In3 Pt2 in P-3m1, substitutional cadmium impurity at the indium site (Cd_In) (11-fold site), on 1 of 18 sublattice sites
functional: r2SCAN
a: 4.556 Å
lattice parameter c: 5.589 Å
mean distance between the dopant and its 11 nearest neighbours: 3.021 Å
lattice volume change on a per-atom basis: -0.122 %

TlBr in P63/mmc
functional: r2SCAN
calculated maximum bandgap in the neighbourhood of the Fermi energy: 2.373 eV
calculated highest occupied to lowest unoccupied eigenvalue gap: 2.373 eV
lab value: TlBr (CsCl type, Pm-3m): band gap 2.68 eV (indirect)

MnGa2 in P4/mmm
functional: r2SCAN
a: 4.318 Å
lattice parameter c: 2.622 Å

ordered Hf0.5Zr0.5Ga (110) surface in I41md, film thickness 5.4 Å
functional: HSE06
remark: doubtful: it includes the strain energy of another functional's geometry
surface formation energy: 1.7 J/m²